Simulation summary

We ran r²SCAN on Zr₂CrZn in P4/mmm and found that its L* is 77, its a* is 1, its CIE b* is 2 and its C*_ab is 2.

We ran r²SCAN on SrInAl in Ima2 and found that its interband contribution to ε_2 at 0.5 eV is 23, its interband contribution to ε_2 at 0.75 eV is 26, its interband contribution to ε_2 at 1 eV is 30, its interband contribution to ε_2 at 1.25 eV is 27, its interband contribution to ε_2 at 1.5 eV is 26 and its interband contribution to ε_2 at 2 eV is 31.